Simulation summary

vdW-DF3-opt1 gives W substituting for Mo (site 2 of 6) in Nb2Mo6C3N5 (space group P3m1) (5.56% W) an average DOS within approximately ±0.4 eV of the Fermi level of 0.344 states/eV per atom.

r2SCAN+SOC gives the neutral Au vacancy (VAu) in BaAuAgGe2 (space group I-4m2) (25 atoms/cell) an average DOS within approximately ±0.4 eV of the Fermi level of 0.377 states/eV per atom.

PBEsol predicts that Al-site Hg (HgAl) in CoAgAl2 (space group P-3m1) (1 out of 18) has an average DOS within approximately ±0.4 eV of the Fermi level of 0.505 states/eV per atom, a spin polarization ratio near the Fermi energy of -13.97 %, a net spin magnetic moment per cell of 5.195 Bohr magnetons and a maximum spin magnetic moment on a single atom of 0.668 Bohr magnetons.

HSE06 predicts that a neutral O interstitial in EuC2 (space group I4/mmm) (24-atom cell) has an average DOS within approximately ±0.4 eV of the Fermi level of 0.381 states/eV per atom, a spin polarization ratio near the Fermi energy of 90.09 %, a net spin magnetic moment per cell of 55.82 Bohr magnetons and a maximum spin magnetic moment on a single atom of 6.746 Bohr magnetons.